First-principles data

We ran r2SCAN on Sr₅Sn₃ (space group I4/mcm) and found that its density is 4.33 g/cm³, its energy above competing phases is 4 meV/atom, its cohesive energy is 3.09 eV/atom and its states at Fermi level is 0.16 per eV per atom. We ran r2SCAN on NbVC₂ (space group R-3m) and found that its density is 6.89 g/cm³, its energy above competing phases is 86 meV/atom, its cohesive energy is 7.11 eV/atom and its states at Fermi level is 0.40 per eV per atom. We ran rev-vdW-DF2 on CdI2-type PtO₂ and found that its density is 10.67 g/cm³ and its energy above competing phases is 48 meV/atom. Measurements on it find a density of 10.2 g/cm³. When Pr2CuS (space group Cmcm) is calculated with r2SCAN, the density is 6.30 g/cm³, the energy above competing phases is 19 meV/atom and the states at Fermi level is 0.55 per eV per atom. We ran r2SCAN+rVV10 on SnB₂O₃F₂ (space group P31m) and found that its density is 4.60 g/cm³, its energy above competing phases is -32 meV/atom and its cohesive energy is 5.87 eV/atom. We ran r2SCAN on Ti6O (space group P-31m) and found that its density is 4.72 g/cm³, its cohesive energy is 5.30 eV/atom and its states at Fermi level is 0.624 per eV per atom. We ran revTPSS on Ta₂Rh₅Ge (space group Pbam) and found that its density is 13.65 g/cm³ and its states at Fermi level is 0.70 per eV per atom. When LiZrS2 (space group R3m) is calculated with r2SCAN, the density is 3.68 g/cm³, the energy above competing phases is 62 meV/atom, the cohesive energy is 5.01 eV/atom and the states at Fermi level is 0.36 per eV per atom.